Computed values

Sr₂Ni₄Ga₃Sn (C222, orthorhombic), Fe-on-Ni substitution (site 2 of 3), substitution level 1/12
functional: r2SCAN+rVV10
density of states within about 0.4 eV of the Fermi level: 0.583 states/eV per atom
spin polarisation near the Fermi level: -5.64 %
largest spin moment on one atom: 2.621 μB

Ta₃W₅C₃N₅ (Pm, monoclinic), neutral N vacancy (site 4 of 5), supercell of 32 atoms
functional: PBEsol
density of states within about 0.4 eV of the Fermi level: 0.410 states/eV per atom

MgPd₁₄Sb (P4/mmm, tetragonal)
functional: r2SCAN+SOC
density of states within about 0.4 eV of the Fermi level: 1.074 states/eV per atom

K₂AuBr₄ (P4/mmm, tetragonal), Ca-on-K substitution, substitution level 1/8
functional: r2SCAN
density of states within about 0.4 eV of the Fermi level: 0.279 states/eV per atom

Sr₉LaPd₄In₂ (P1, triclinic), short dopant–dopant distance
functional: HSE06
density of states within about 0.4 eV of the Fermi level: 0.491 states/eV per atom

Mg2VO4 (Fd-3m), Fe substituting for V, 1 in 4
functional: PBEsol
density of states within about 0.4 eV of the Fermi level: 0.346 states/eV per atom
spin polarisation near the Fermi level: 53.94 %
net spin moment of the cell: 6.997 μB
largest spin moment on one atom: 3.718 μB

Pd₄Ag₃ (Immm, orthorhombic)
functional: LDA
density of states within about 0.4 eV of the Fermi level: 0.961 states/eV per atom

Ti₄P₃ (I4̄3d, cubic), neutral Ti vacancy, supercell of 28 atoms
functional: r2SCAN+rVV10
density of states within about 0.4 eV of the Fermi level: 0.595 states/eV per atom